cubic perovskite CaFeO$_3$, cell parameters taken from SrFeO$_3$
functional: PBEsol+DMFT
computed band gap: 0.00 eV

wolframite InTaO$_4$ (P2/c, no. 13)
functional: DFT-PBEsol
energy of formation: -2.41 eV/atom

Cd2Hg3STe4 (Cm), -0.8% uniaxial strain along [010]
functional: PBEsol0+SOC
computed smallest direct gap: 0.705 eV
energy relative to the unstrained cell: 0.299 meV/atom
uniaxial stress, positive in tension: -0.397 GPa

Sn$_5$Ge$_4$C$_3$ (P3m1, no. 156)
functional: SCAN+rVV10
computed band gap: 0.00 eV

cubic RbLi2Bi (Fm-3m)
functional: DFT (r2SCAN)
hole mass (harmonic mean over directions): 0.189 m_e

BaZn$_2$AgSi (I4mm, no. 107)
functional: SOGGA
volume: 20.6 Å³/atom

K$_2$MgSnS$_4$ (I$\bar{4}$2m, no. 121), cell parameters taken from K$_2$MgGeS$_4$
functional: TM
computed band gap: 2.96 eV

PtAg$_3$ (Pm$\bar{3}$m, no. 221)
functional: PET-MAD-S 1.6 (machine-learned potential)
remark: without LO-TO splitting
top optical phonon: 171 cm-1